## clean (110) facet of Mo, reaction AlCl3 → AlCl* + Cl* + Cl* at a full inhibitor layer of aniline (bound by aniline → C6H6N* + ½ H2; 2.6 per nm²), less one molecule per cell,, 10 Pa gas pressure, 1.54 nm² cell
transition-state theory on rev-vdW-DF2//r²SCAN+rVV10 results
remark: not checked against measurements; with estimated vibrations
log10 of the rate constant from the adsorbed state in s⁻¹ at 250 °C: 9.2

## hydroxyl-covered (-111) face of monoclinic-phase HfO<sub>2</sub> with 2.3 singly coordinated and 2.3 bridging OH species per nm², reaction O-[C3H9Si]* + Hf(NMe2)4 → O-Hf(NMe2)3* + [C3H9Si]NMe2 (Hf(NMe2)4 = tetrakis(dimethylamido)hafnium) at a full inhibitor layer of (dimethylamino)trimethylsilane (bound by SiMe3(NMe2) + H* → SiC3H9* + C2H7N; 3.1 per nm²), 10 Pa gas pressure, 1.31 nm² cell
transition-state theory on ωB97M-V//r²SCAN+rVV10 results
remark: not checked against measurements; from a constrained structure, not a true saddle; with estimated vibrations
Arrhenius activation energy of the reaction from the adsorbed state at 250 °C: 3.20 eV
log10 of the rate constant from the adsorbed state in s⁻¹ at 250 °C: -24.4
log10 of the reactive uptake coefficient at 250 °C: -37.2

## clean (0001) facet of Ru, reaction TaCl5 → TaCl4* + Cl* at a full inhibitor layer of butanethiol (bound by BuSH → C4H9S* + ½ H2; 5.7 per nm²), cell footprint 1.57 nm²
rev-vdW-DF2//r²SCAN+rVV10 results
remark: not checked against measurements; the inhibitors move aside, over an unknown barrier
energy of the adsorbed products relative to the separated reactants: 1.19 eV

## clean TiN(100) surface, reaction [C4H9S]* + ZnEt2 → Et* + [C4H9S]ZnEt (ZnEt2 = diethylzinc) at a full inhibitor layer of butanethiol (bound by BuSH → C4H9S* + ½ H2; 5.6 per nm²), 10 Pa gas pressure, 1.78 nm² cell
transition-state theory on rev-vdW-DF2//r²SCAN+rVV10 results
remark: not checked against measurements; from a constrained structure, not a true saddle; its electronic state is in doubt; the products lie above the transition state; the reference layer relaxed to a lower form; the top may be a constrained point on the way into the layer; with estimated vibrations
Arrhenius activation energy of the reaction from the adsorbed state at 250 °C: 1.95 eV
log10 of the rate constant from the adsorbed state in s⁻¹ at 250 °C: -5.4

## amorphous SiO<sub>2</sub> with 4.1 OH/nm², reaction C6H15Si* + H2 → C6H16Si + H* at a full inhibitor layer of butyl(dimethylamino)dimethylsilane (bound by SiMe2(nBu)(NMe2) + H* → SiC6H15* + C2H7N; 2.1 per nm²), 10 Pa gas pressure, 1.45 nm² cell
transition-state theory on rev-vdW-DF2//r²SCAN+rVV10 results
remark: r2SCAN+rVV10 missed its lab check on layers' densities and losses; one patch of a glass that a learned potential made; the slab has a lower form
log₁₀ of the net reaction rate per surface site (s⁻¹) at 150 °C, side reactions ignored: -27.2
log₁₀ of the net reaction rate per surface site (s⁻¹) at 250 °C, side reactions ignored: -21.6
log₁₀ of the net reaction rate per surface site (s⁻¹) at 350 °C, side reactions ignored: -17.8
log₁₀ of the net reaction rate per surface site (s⁻¹) at 450 °C, side reactions ignored: -15.0

## bare Cu(111), reaction [C7H8N]* + Ru(EtCp)2 → EtCp* + [C7H8N]Ru(EtCp) (Ru(EtCp)2 = bis(ethylcyclopentadienyl)ruthenium) at a full inhibitor layer of p-toluidine (bound by toluidine → C7H8N* + ½ H2; 4.0 per nm²), 1.48 nm² cell
optB88-vdW//r²SCAN+rVV10 results
remark: not checked against measurements; a surface atom is drawn up, over an unknown barrier
reaction energy from the separated reactants to the separated products: 4.04 eV

## bare W(110), reaction Hf(NO3)4 → HfN4O12* (with its ring open) at a full inhibitor layer of acetic acid (bound by AcOH → C2H3O2* + ½ H2; 7.4 per nm²), 1.48 nm² cell, gas at 10 Pa
transition-state theory on r²SCAN+rVV10 results
remark: not checked against measurements; from a constrained structure, not a true saddle; its electronic state is in doubt; other bonds change too; the adsorbed precursor is ionized, so this holds only at about one per cell; the inhibitors move aside, over an unknown barrier; the top may be a constrained point on the way into the layer; with estimated vibrations
log₁₀ of the net reaction rate per surface site (s⁻¹) at 150 °C, side reactions ignored: -8.7
log₁₀ of the net reaction rate per surface site (s⁻¹) at 250 °C, side reactions ignored: -7.6
log₁₀ of the net reaction rate per surface site (s⁻¹) at 350 °C, side reactions ignored: -6.8

## amorphous Si3N4 with 4.3 NH2 and 4.3 NH per nm², carrying the product of N-H* + MoCp2H2 → N-MoH2(C5H5)* + CpH, reaction MoH2(C5H5)* + H2 → MoH3(C5H5)* + H* (with that H on an atom that held the fragment), 10 Pa gas pressure, 1.16 nm² cell
transition-state theory on optB88-vdW//r²SCAN+rVV10 results
remark: not checked against measurements; includes a rearrangement of the surface; its edge-sharing tetrahedra may be unusually reactive; one patch of a glass that a learned potential made; the slab has a lower form
Arrhenius activation energy of the reaction from the adsorbed state at 250 °C: 0.79 eV
log10 of the rate constant from the adsorbed state in s⁻¹ at 250 °C: 5.6
log10 of the site-normalized forward reaction rate in s⁻¹ at 250 °C, treating the reaction as irreversible: -4.1

## amorphous Al<sub>2</sub>O<sub>3</sub> with 7.2 OH per nm² after the reaction O-H* + CoCp2 → O-Co(C<sub>5</sub>H<sub>5</sub>)* + CpH, reaction Co(C5H5)* + H2 → CoH(C5H5)* + H* (with that H on an atom that held the fragment), 10 Pa gas pressure, 1.11 nm² cell
transition-state theory on ωB97M-V//r²SCAN+rVV10 results
remark: not checked against measurements; includes a rearrangement of the surface; its electronic state is in doubt; one patch of a glass that a learned potential made; the precursor's own reaction is doubtful; the product can fall back, so it assumes a further step that takes 1 s; the product is barely a minimum; the reference surface isn't in its lowest form; the slab has a lower form; with estimated vibrations
log₁₀ of the net reaction rate per surface site (s⁻¹) at 150 °C, side reactions ignored: -17.1
log₁₀ of the net reaction rate per surface site (s⁻¹) at 250 °C, side reactions ignored: -16.1
log₁₀ of the net reaction rate per surface site (s⁻¹) at 350 °C, side reactions ignored: -15.5
log₁₀ of the net reaction rate per surface site (s⁻¹) at 450 °C, side reactions ignored: -15.1